Simulation summary

With DD-r²SCANH with spin-orbit coupling, we obtain for Bi2Ti2O7 (space group P212121) a DD-r2SCANH minimum direct gap minus fundamental gap of 0.00 eV.

With DD-r²SCANH, we obtain for Ca2V2O7 (space group Ima2) a DD-r2SCANH minimum direct gap minus fundamental gap of 0.21 eV.

With DD-r²SCANH with spin-orbit coupling, we obtain for CsScP2S6 (space group P312) a DD-r2SCANH minimum direct gap minus fundamental gap of 0.07 eV.

With DD-r²SCANH with spin-orbit coupling, we obtain for AlSiAs (space group P3m1) a DD-r2SCANH minimum direct gap minus fundamental gap of 0.58 eV.